| compound | symmetry | case | functional | calculated energy band gap [eV] | experiment |
|---|---|---|---|---|---|
| Hf3Si4C7 | R3m, no. 160 | at the lattice parameters of Ti3Si4C7 | HSE | 1.43 | - |
| BaHOBr | P6_3mc, no. 186 | at the lattice parameters of SrHOBr | MGGAC | 5.71 | - |
| AlNb3 | Immm | - | LAK | 0.00 | AlNb3 (Pm-3n): band gap 0 eV (a metal, no gap) |
| Ga2Al2BP5 | R3m, no. 160 | ordered, space group R3m, 43% unlike pairs | BEEF-vdW | 0.95 | - |
| hexagonal CsNiF3 | P63/mmc | spins alternating (0001) planes | r²SCAN | 3.51 | - |
| BeAs2 | C2/c, no. 15 | - | PBEsol+D3(BJ) | 0.31 | - |
| La4IrRh3Au2 | Cm | - | HSE | 0.00 | - |
| SiSn | F-43m | +1.5% biaxial strain in the (111) plane | GLLB-SC | 0.49 | - |